DFT results

Compound, Case, Method, Remark, Result
clean (100) surface of TiN, "reaction Ru(tmm)(CO)3 → Ru(tmm)(CO)2* + CO* (Ru(tmm)(CO)3 = tricarbonyl(trimethylenemethane)ruthenium) at a full inhibitor layer of iodoethane (bound by EtI → C2H5* + I*; 1.7 per nm²), less one molecule per cell,, 1.78 nm² slab cell, gas phase at 10 Pa", transition-state theory on rev-vdW-DF2//r2SCAN+rVV10, "not checked against measurements; an unconfirmed saddle; its electronic state is in doubt; the product can fall back, so it assumes a further step that takes 1 s; with estimated vibrations", "log10 of the net rate per site in s⁻¹, ignoring competing reactions (150 °C) -0.4; log10 of the net rate per site in s⁻¹, ignoring competing reactions (250 °C) -0.9; log10 of the net rate per site in s⁻¹, ignoring competing reactions (350 °C) -2.5"
Si₀.₅Ge₀.₅(100)-2×1 surface with one hydrogen atom bonded to each end of every dimer, "reaction GeCl4 → GeCl3* + Cl*, 1.22 nm² slab cell, gas phase at 10 Pa", transition-state theory on ωB97M-V//r2SCAN+rVV10, r2SCAN+rVV10 missed its lab check on sticking probabilities; one random arrangement of the alloy; other bonds change too; with estimated vibrations, log10 of the rate constant of the reaction from the adsorbed state in s⁻¹ (250 °C) -6.1
amorphous HfO₂ with 6.7 OH per 100 Å² of surface, "MoO2Cl2 adsorbed on a full inhibitor layer of 3-hexyne (bound by hexyne + H* → C6H11*; 2.5 per nm²), less one molecule per cell,, 1.19 nm² slab cell, gas phase at 10 Pa", transition-state theory on HSE06-D3(BJ)//r2SCAN+rVV10, not checked against measurements; one patch of a glass that a learned potential made; with estimated vibrations, "log10 of the equilibrium fractional coverage by the intact molecule, ignoring reactions (400 °C) -6.5"
bare Ru(0001), "reaction NiCp2 → C10H9Ni* + H* (by C-H scission; NiCp2 = bis(cyclopentadienyl)nickel) at a full inhibitor layer of (dimethylamino)trimethylsilane (bound by SiMe3(NMe2) → SiC5H14N* + ½ H2; 1.9 per nm²), less one molecule per cell,, 1.57 nm² cell, gas at 10 Pa", transition-state theory on r2SCAN+rVV10, not checked against measurements; a higher saddle may lie on the way; with estimated vibrations, Arrhenius activation energy of the reaction from the adsorbed state (250 °C) 1.24 eV; log10 of the prefactor of the reaction from the adsorbed state in s⁻¹ (250 °C) 13.1; log10 of the rate constant of the reaction from the adsorbed state in s⁻¹ (250 °C) 1.2; log10 of the reverse rate constant in s⁻¹ (250 °C) -2.3; log10 of the reaction probability per collision (250 °C) 0.0